PBE gives an ultrathin sheet of Sb2SnTe4 (+0.8% biaxial strain in its plane) (remark: without LO-TO splitting) an ω_max(Γ) of 160 1/cm. SevenNet-0 (machine-learned potential) gives MoSi6TaW [Cm, monoclinic] (+1.5% shear strain between [100] and [010]) an E_strain of 0.512 meV per atom and a shearing stress of 0.815 GPa. PBE gives AlAsNSb [P3m1, trigonal] an E_form of 0.4 eV atom⁻¹. vdW-DF predicts that AuCuMg2Si2 [F222, orthorhombic] has an electronic density of states near the Fermi level (within about 0.2 eV) of 0.393 states/eV per atom. HSE06@PBE predicts that Ge3O8Zr [C222, orthorhombic] (-2% biaxial strain in the (100) plane) has a theoretical E_g (direct) of 4.434 eV. PBEsol gives MoVSSe3 [P3m1] an electronic density of states near the Fermi level (within about 0.2 eV) of 0.385 states/eV per atom, a spin polarization near E_F of -32.73 % and a largest local magnetic moment (spin contribution) of 0.585 μB. PET-OMAD-S (machine-learned potential) predicts that LaScSi [I4/mmm, tetragonal] has an average volume per atom of 24 Å³/atom. PBEsol gives CdZnSeTe [R3m] (on the lattice of PbZnSeTe) an electronic density of states near the Fermi level (within about 0.2 eV) of 0.381 states/eV per atom and a ⟨v_F⟩ of 4.181 10⁵ m/s. SCAN predicts that DyY [P-6m2, hexagonal] has a magnetic moment per atom of 3.0 Bohr magnetons per atom. MACE-MPA-0 (machine-learned potential) predicts that Al2NP [P-4m2, tetragonal] has an incompressibility of 127 GPa. r²SCAN predicts that Co2MnNi2Pt2Ru [P4/mmm, tetragonal] (-2.4% biaxial strain in the (001) plane) has an average volume per atom of 13 Å³/atom. r²SCAN gives La2ScAlO6 [I4/m] (+3% biaxial strain in the (001) plane) a theoretical E_g of 4.2 eV. GFN1-xTB (tight binding) gives Ga3In2N5 [C2, monoclinic] (-2% uniaxial strain along [010]) an average volume per atom of 14 Å³/atom. PBEsol gives Fe2O6PbTi [R3, rhombohedral] a theoretical E_g (direct) of 0.755 eV. PBE predicts that CoNiPd2 [Cm, monoclinic] has an electronic density of states near the Fermi level (within about 0.2 eV) of 1.145 states/eV per atom, a ⟨v_F⟩ of 2.712 10⁵ m/s, a spin polarization near E_F of -74.80 % and a largest local magnetic moment (spin contribution) of 1.926 μB. PET-MAD-S 1.6 (machine-learned potential) predicts that FKN2W [P4/mmm, tetragonal] has a lowest zone-center optical phonon frequency (negative if imaginary) of -487.8 1/cm.